When Ir3 Mo8 Nb4 Rh1 (No. 8) is calculated with r2SCAN+SOC (remark: doubtful: it includes the strain energy of another functional's geometry), the energy of mixing ΔE_mix (reference states: NbMo2Ir and NbMo2Rh, both in space group Ama2) is -0.989 meV atom⁻¹. When phosphorus on the bismuth site in Au1 Bi1 Cs2 (No. 63) (sublattice concentration 1/8) is calculated with PET-OMat-S (machine-learned potential), the substitutional energy is -0.1 eV. We ran hybrid DFT (HSE06) on a (110) film of Ti3 W2 Zn1 (around 9 Å in thickness) and found that its theoretical electronic band gap is 0.0 eV. We ran LAK on Ta2 Ti1 (No. 194) (remark: doubtful: it includes the strain energy of another functional's geometry) and found that its alloy formation energy referenced to the P6/mmm phases of titanium and tantalum is 12.14 meV atom⁻¹. We ran DFT (r2SCAN) on platinum on the iridium site in Al1 Cu1 Ir1 Ti1 (No. 216) (sublattice concentration 1/8) and found that its substitutional energy is -0.3 eV. When a sheet of P1 S9 Te2 Zr6 (dopants close together) is calculated with hybrid DFT (HSE06), the CBM depth below vacuum is 4.8 eV. When sulfur on the iodine site in Cl1 Cr2 I1 Se2 (No. 25) (sublattice concentration 1/4) is calculated with rVV10, the substitutional energy is 0.6 eV. We ran hybrid DFT (HSE06) on Mo1 Pt2 (No. 71) and found that its theoretical electronic band gap is 0.0 eV. We ran hybrid DFT (HSE06) on the (100) surface of Ga2Al3P5 (C2) (17.3 Å film) and found that its ionization potential is 5.6 eV. We ran DFT (r2SCAN) on Ca2 Mn1 O8 V2 (No. 12) and found that its net spin moment is 0.4 μB/atom. When Cd1 Mg2 S4 Zn1 (No. 5) is calculated with DFT (PBEsol), the electron effective mass m* is 0.21 m_0. We ran SOGGA11 on hafnium on the titanium site (site 3 of 5) in Al2 N6 Ti5 V3 (No. 156) (Hf doping level: 20%) and found that its DOS near EF (about ±0.4 eV) is 0.557 states/eV per atom.